{"formula": "isolated Cu_ad on Ir(111) with a 1/4 ML S adlayer", "xc": "r2SCAN+rVV10", "remark": "the added element's arrangement is assumed", "distance to the nearest Ir atom (at its lowest site) [Å]": 2.51, "height above the clean surface's outermost atom (at its lowest site) [Å]": 0.29, "Bader charge (at its lowest site) [e]": 0.42, "magnitude of its Hirshfeld spin moment (at its lowest site) [μB]": 0.00}